{"formula": "bare anatase TiO2(101)", "case": "surface Ti atom (bonded to 5 O, and to S of the adsorbate; 0.8 Å below the adsorbate-free surface's top heavy atom) beside intact adsorbed thiophene, coverage 0.86 per nm²", "xc": "r2SCAN ΔSCF on r2SCAN+rVV10 geometries", "remark": "its lab check passed, but had no case like this; less sure, as electrons probably drifted into a level that the hole pulls down; less sure for a transition metal in a compound", "Ti 2p3/2 binding energy shift relative to the substrate peak [eV]": -0.14, "core-hole screening contribution to the Ti 2p3/2 BE shift relative to the substrate signal [eV]": 0.12}
{"formula": "TiN(100) (clean surface)", "case": "surface Ti atom (bonded to 5 N, and to Cl of the adsorbate; 0.1 Å below the adsorbate-free surface's top heavy atom; one of 3 alike) beside the adsorbed product of the step ZrCl4 → ZrCl3* + Cl*, surface coverage 0.86 nm⁻²", "xc": "r2SCAN ΔSCF on r2SCAN+rVV10 geometries", "remark": "its lab check passed, but had no case like this; the product may have lower forms", "Ti 2p3/2 binding energy shift relative to the substrate peak [eV]": 0.07, "Ti 2p3/2 XPS shift due to initial-state effects, measured from the substrate's own peak [eV]": 0.15, "core-hole screening contribution to the Ti 2p3/2 BE shift relative to the substrate signal [eV]": -0.08}
{"formula": "clean (001) face of TiSi₂ in the C54 structure", "case": "surface Ti atom (bonded to 8 Si, and to C of the adsorbate; 0.1 Å above the adsorbate-free surface's top heavy atom) beside intact adsorbed BMe3, surface coverage 0.64 nm⁻²", "xc": "r2SCAN ΔSCF on r2SCAN+rVV10 geometries", "remark": "its lab check passed, but had no case like this; the thin slab distorts; the surface is metastable, as it has a lower form; a bond of the surface opens", "Ti 2p3/2 binding energy shift relative to the substrate peak [eV]": 0.78, "Ti 2p3/2 XPS shift due to initial-state effects, measured from the substrate's own peak [eV]": 1.22, "core-hole screening contribution to the Ti 2p3/2 BE shift relative to the substrate signal [eV]": -0.44}